First-principles data

According to LDA, InAlO$_3$ (Imma) (remark: doubtful: it includes the strain energy of another functional's geometry) has a ΔE$_f$ of -2.51 eV atom⁻¹.
According to TPSS, a (110) film of MgO (about 12 Å thick, with Zn for the outermost Mg) has a CBM depth below vacuum of 4.20 eV.
At the LDA level, the (100) facet of Rh2O3(II)-type Al$_2$O$_3$ (14.2 Å film) shows an ionization potential of 6.40 eV.
According to PBEsol, a (100) film of Ni2Ag3 (about 8 Å thick, with Cu for the outermost Ag) has a ⟨d$_{NN}$⟩ of 2.486 angstrom, a z$_{max}$ − z$_{min}$ of the atomic positions of 5.550 angstrom and a substituent–host NN distance in the slab of 2.392 angstrom.
At the LDA level, a sheet of CrBr2 (C2/m) (4 layers) (remark: not the ground state) shows a WF of 4.93 eV.
At the WC level, the (001) facet of ordered Mg$_{0.6}$Zn$_{0.4}$O (Immm) (7.5 Å film) (remark: doubtful: it includes the strain energy of another functional's geometry) shows a γ$_{surf}$ of 2.17 J/m².
At the PBE+rVV10L level, a sheet of 1T-TiSe2 (P-3m1) (3 layers) shows a DOS within ~0.2 eV of E$_F$ of 0.297 states/eV per atom.
At the rSCAN level, a two-dimensional (2D) nanosheet of ordered InI$_{0.5}$Cl$_{0.5}$ (remark: doubtful: it includes the strain energy of another functional's geometry) shows an alloy formation energy referenced to the corresponding InI and InCl sheets of 39.66 meV/atom.
At the PET-OMAD-S (machine-learned potential) level, a neutral In vacancy (11-fold site) in RbAu4In6 (P-6m2) (33-atom cell, from the pure elements) shows a formation enthalpy of 1.09 eV.
According to LDA, TiGeSi (F222) (remark: doubtful: it includes the strain energy of another functional's geometry) has a ΔE$_f$ of -0.53 eV atom⁻¹.
At the LDA level, ordered In$_{0.5}$Ga$_{0.5}$Te (P-6m2) shows a calculated HOMO-LUMO energy gap ΔE$_{HL}$ of 0.096 eV.
According to PET-OMat-S (machine-learned potential), B2 ScAl has a mean atomic volume of 19.3 Å³/atom.